| crystal | space group | case | method | distance from the Fe atom to its nearest neighbour, Te (charge +3) [Å] | distance from the Fe atom to its nearest neighbour, Te (charge +2) [Å] | distance from the Fe atom to its nearest neighbour, Te (charge +1) [Å] |
|---|---|---|---|---|---|---|
| rhombohedral Bi2Te3 | R-3m | interstitial Fe | r2SCAN+rVV10 | 2.56 | 2.81 | 2.80 |